PBE+D3(BJ) run on trigonal ordered SnS1.5Se0.5 (P3m1), nitrogen-on-sulfur substitution (site 1 of 3), sublattice concentration 1/12 finished: net spin magnetization integrated over the cell = 0.989 μB, highest spin moment of any atom = 0.489 μB
AM05 run on MgZn2Te3 (Imm2), Bi substituting for Zn, 1 in 10 finished: net spin magnetization integrated over the cell = 0.999 μB, highest spin moment of any atom = 0.305 μB